Calculated properties

Q: What does PET-OMat-S (machine-learned potential) give for Cu6AgAuZn4 [I4/mmm]?
A: The minimum optical phonon frequency ω_min at the Γ point (imaginary modes negative) is 29.42 cm^-1.

Task: estimate the r2SCAN result for ordered Ag2Te0.5S2.5 [I4/m] (P = 7.5 GPa).
Answer: relative change in volume ΔV/V0 -7.848 %